Calculations on YSbSiO₆ (No. 149) with HSE06 hybrid DFT yield a ΔHf of -2.6 eV per atom.
Calculations on PdPtTe3 (R-3m) with vdW-DF-cx yield a ΔHf of -0.4 eV per atom.